First-principles data

Formula	Symmetry	Theory	Result
NbAu2	P6/mmm	r2SCAN	⟨q_Bader⟩(Nb) 1.21 e; ⟨q_Bader⟩(Au) -0.61 e
C12H11Br2HgN9O	P-1	r2SCAN+rVV10	⟨q_Bader⟩(Hg) 0.81 e; ⟨q_Bader⟩(C) 0.65 e; ⟨q_Bader⟩(O) -1.23 e; ⟨q_Bader⟩(N) -0.98 e; ⟨q_Bader⟩(H) 0.22 e; ⟨q_Bader⟩(Br) -0.45 e
TiV2Si6	C222	r2SCAN	⟨q_Bader⟩(Ti) 1.24 e; ⟨q_Bader⟩(V) 0.90 e; ⟨q_Bader⟩(Si) -0.51 e
Ti2Cr	I4/mmm	r2SCAN	⟨q_Bader⟩(Ti) 0.49 e; ⟨q_Bader⟩(Cr) -0.98 e
VNi2Pt2	C2/c	r2SCAN	⟨q_Bader⟩(V) 1.33 e; ⟨q_Bader⟩(Ni) 0.05 e; ⟨q_Bader⟩(Pt) -0.72 e
Sr3Al2Sn3	Cmcm	r2SCAN	⟨q_Bader⟩(Sr) 1.32 e; ⟨q_Bader⟩(Al) 0.59 e; ⟨q_Bader⟩(Sn) -1.72 e
Na5CrBr8	Cmmm	r2SCAN+U+rVV10	⟨q_Bader⟩(Na) 0.87 e; ⟨q_Bader⟩(Cr) 1.51 e; ⟨q_Bader⟩(Br) -0.73 e
BaH2SiP4O14	P-1	r2SCAN	⟨q_Bader⟩(Ba) 1.74 e; ⟨q_Bader⟩(H) 0.68 e; ⟨q_Bader⟩(Si) 3.39 e; ⟨q_Bader⟩(P) 3.90 e; ⟨q_Bader⟩(O) -1.58 e
RbLuZnTe2S	Cmcm	r2SCAN+rVV10	⟨q_Bader⟩(Rb) 0.80 e; ⟨q_Bader⟩(Lu) 1.86 e; ⟨q_Bader⟩(Zn) 0.69 e; ⟨q_Bader⟩(Te) -1.07 e; ⟨q_Bader⟩(S) -1.23 e
Ag2Au6Zn	P4_2/mnm	r2SCAN	⟨q_Bader⟩(Ag) 0.23 e; ⟨q_Bader⟩(Au) -0.19 e; ⟨q_Bader⟩(Zn) 0.65 e
V3Mn2Al	P4mm	r2SCAN	⟨q_Bader⟩(V) 0.39 e; ⟨q_Bader⟩(Mn) -0.67 e; ⟨q_Bader⟩(Al) 0.17 e
V16SiC4	C2/m	r2SCAN	⟨q_Bader⟩(V) 0.58 e; ⟨q_Bader⟩(Si) -1.51 e; ⟨q_Bader⟩(C) -1.93 e